First-principles data

| Crystal | Symmetry | Method | Result |
|---|---|---|---|
| Mn2VGa | P4/mmm | r2SCAN | n(Ga 4p) per atom summed over filled states 2.8; occupied Ga 4p band centre relative to E$_{F}$ -3.57 eV |
| Ti$_{6}$InAl$_{5}$ | Immm, #71 | r2SCAN | n(Al 3p) per atom summed over filled states 2.4; occupied Al 3p band centre relative to E$_{F}$ -2.99 eV |
| K$_{3}$AuO | Pm$\bar{3}$m, #221 | r2SCAN+rVV10 | n(K 3p) per atom summed over filled states 6.0; centroid of the occupied K 3p PDOS (E$_{VBM}$ = 0) -13.79 eV; n(Au 5d) per atom summed over filled states 9.9; centroid of the occupied Au 5d PDOS (E$_{VBM}$ = 0) -3.39 eV; n(O 2p) per atom summed over filled states 5.3; centroid of the occupied O 2p PDOS (E$_{VBM}$ = 0) -0.46 eV |
| Cs$_{2}$CeSc$_{2}$S$_{6}$ | C2/m, #12 | r2SCAN+rVV10 | n(S 3p) per atom summed over filled states 4.8; centroid of the occupied S 3p PDOS (E$_{VBM}$ = 0) -1.42 eV |